LAK on r²SCAN geometries predicts that a Ga atom (bonded to 4 O at 1.82 to 1.87 Å) (the highest in coupling of 3 such) in amorphous InGaZnO4 of low density (5.53 g/cm³) (defect-free, quenched sample 1) (remark: such values missed their lab check; a learned potential made the glass) has a quadrupole coupling C_Q of ⁷¹Ga of 17.0 MHz.